Simulation summary

Formula	Space group	Functional	Result
CsSnS2	C2	r2SCAN+rVV10	mass of sulfur liberated in step 1 relative to initial sample mass 10.2 %
BaRu2P2	I4/mmm	r²SCAN	heat of formation -1.08 eV per atom
monoclinic ordered GeTe0.5S0.5	Pc, no. 7	PBE	volume 25.2 Å³/atom
tetragonal Ti5NbCo2	P-4m2, no. 115	PBE	volume 15.1 Å³/atom
triclinic As3POS5	P1, no. 1	r2SCAN+D4	heat of formation -0.42 eV per atom
hexagonal LiBeP	P63mc, no. 186	LAK	calculated band gap 2.17 eV
CaNiC2N2	P31m	the learned potential PET-OMATPES, at its own relaxed structure and not DFT's	MLIP-relaxed volume 15.46 Å³/atom; MLIP formation energy (MLIP-relaxed structures) -0.326 eV per atom; energy relative to competing phases from a machine-learning potential at its own optimized geometries 345 meV/atom
tetragonal LaWMo3N5	P4mm, no. 99	r²SCAN	shear modulus G 174 GPa; elastic modulus 424 GPa